DFT results

PBEsol ΔSCF on r2SCAN+rVV10 geometries predicts that a surface Hf atom (bonded to 6 O, and to O of the adsorbate; 1.3 Å below the adsorbate-free surface's top heavy atom) beside intact adsorbed EtOH on clean m-HfO₂(-111) (coverage 0.76 per nm²) (remark: its lab check passed, but had no case like this; its calibration, in a metal, may not carry over; less sure for a transition metal in a compound) has a Hf 4f7/2 BE (vs. E_vac of the adsorbate-free surface, one-point calibration to experiment) of 21.30 eV.